Crystal, System, Method, Remark, ¹¹⁵In quadrupolar coupling constant C_Q [MHz]
amorphous InGaZnO4 of low density (5.53 g/cm³), "In atom (bonded to 5 O at 2.09 to 2.19 Å), defect-free, quenched sample 3", r2SCAN with semicore states, "such values missed their lab check, which had only other elements; a learned potential made the glass", -162